- zinc-blende GaP (F-43m), vacancy of Ga next to a vacancy of P, charge -2, atom: P with 3 Ga at 2.31 to 2.32 Å, 2.1 Å from the defect: PBEsol ΔSCF on r2SCAN geometries (remark: such values missed their lab check, which had only other elements; one k-point can split like atoms by about 0.3 eV) core-level P 2p binding-energy shift (relative to the perfect crystal) -1.33 eV
- InP, P_In-P_In associate, charge 0, atom: P with 4 P at 2.25 to 2.82 Å, part of the defect: PBEsol ΔSCF on r2SCAN geometries (remark: such values missed their lab check, which had only other elements; one k-point can split like atoms by about 0.3 eV) core-level P 2p binding-energy shift (relative to the perfect crystal) 1.63 eV
- hafnon (HfSiO4), F_O-P_Si associate, charge 0, atom: P with 3 O at 1.57 to 1.59 Å and 1 Si at 2.33 Å, part of the defect: r2SCAN ΔSCF (remark: such values missed their lab check, which had only other elements) core-level P 2p binding-energy shift (relative to P on Si's site at charge +1) -2.52 eV, initial-state part of the P 2p shift (relative to P on Si's site at charge +1) -2.20 eV, final-state (screening) part of the P 2p shift (relative to P on Si's site at charge +1) -0.32 eV